DFT results

With r2SCAN+rVV10, we obtain for Fe2PCl (P4mm) a DOS within ~0.2 eV of EF of 0.524 states/eV per atom, a Fermi velocity averaged over the Fermi surface of 3.205 10⁵ m/s, a spin polarization around the Fermi energy of 5.33 % and a maximum site-projected spin moment of 2.586 μ_B.
Calculations on EuGe2-type calcium disilicide with SevenNet-0 (machine-learned potential) yield a ΔHf of -0.39 eV per atom. Experiment gives CaSi2 (R-3m) a formation enthalpy of -151.04 kJ/mol.
With MACE-MPA-0 (machine-learned potential), we obtain for ScBiAl2O6 (I-42m) a ΔHf of -2.70 eV per atom.
Calculations on ZrSiC2 (No. 160) with GGA-PBEsol yield a computed band gap of 0.94 eV.